Simulation summary

formula  symmetry  method  remark  result
ErCl2  F-43m  r2SCAN+D4  4f moments left out  maximum local magnetic moment 0.13 μB; net magnetization 0.00 T; absolute spin polarisation at the Fermi level 0.00 %; energy of the lowest non-ferromagnetic order relative to the ferromagnetic state -7 meV per magnetic atom
monoclinic MnTiN2  P2/c, #13  r²SCAN  -  maximum local magnetic moment 3.91 μB; net magnetization 0.00 T; absolute spin polarisation at the Fermi level 0.00 %; energy of the lowest non-ferromagnetic order relative to the ferromagnetic state -69 meV per magnetic atom
orthorhombic CuPt3O4  Cmmm, #65  r²SCAN  the magnetic order is undecided  maximum local magnetic moment 0.43 μB; net magnetization 0.06 T; absolute spin polarisation at the Fermi level 69 %; energy of the lowest non-ferromagnetic order relative to the ferromagnetic state 3 meV per magnetic atom
monoclinic GdTiNbO6  P21/c, #14  r²SCAN  the magnetic order is undecided  maximum local magnetic moment 6.86 μB; net magnetization 0.00 T; energy of the lowest non-ferromagnetic order relative to the ferromagnetic state -1 meV per magnetic atom
orthorhombic Ni8Cu  Immm, #71  r²SCAN  -  maximum local magnetic moment 0.79 μB; net magnetization 0.69 T; absolute spin polarisation at the Fermi level 74 %; energy of the lowest non-ferromagnetic order relative to the ferromagnetic state 56 meV per magnetic atom
tetragonal MnFeSn4  P4/m, #83  r²SCAN  -  maximum local magnetic moment 3.58 μB; net magnetization 0.00 T; absolute spin polarisation at the Fermi level 0.00 %; energy of the lowest non-ferromagnetic order relative to the ferromagnetic state -53 meV per magnetic atom
Mn2Al3Si  P4mm  r²SCAN  the magnetic order is undecided  maximum local magnetic moment 2.82 μB; net magnetization 0.00 T; absolute spin polarisation at the Fermi level 0.00 %; energy of the lowest non-ferromagnetic order relative to the ferromagnetic state -3 meV per magnetic atom
orthorhombic Lu5Co6Ni5  Imm2, #44  r²SCAN  -  maximum local magnetic moment 1.75 μB; net magnetization 0.41 T; absolute spin polarisation at the Fermi level 39 %; energy of the lowest non-ferromagnetic order relative to the ferromagnetic state 27 meV per magnetic atom
orthorhombic Mg2MnN2  Ibam, #72  r2SCAN+rVV10  -  maximum local magnetic moment 3.68 μB; net magnetization 0.00 T; energy of the lowest non-ferromagnetic order relative to the ferromagnetic state -450 meV per magnetic atom
triclinic MnIn14GeTe8Se16  P1, #1  r2SCAN+rVV10  the magnetic order is undecided  maximum local magnetic moment 4.30 μB; net magnetization 0.04 T; energy of the lowest non-ferromagnetic order relative to the ferromagnetic state 0.0 meV per magnetic atom
orthorhombic Er8Co23PdB16  Fmmm, #69  r²SCAN  4f moments left out; the magnetic order is undecided  maximum local magnetic moment 0.68 μB; net magnetization 0.00 T; absolute spin polarisation at the Fermi level 5 %
CuCrMo2O8  P-1  r2SCAN+U  -  maximum local magnetic moment 2.37 μB; net magnetization 0.00 T; energy of the lowest non-ferromagnetic order relative to the ferromagnetic state -4 meV per magnetic atom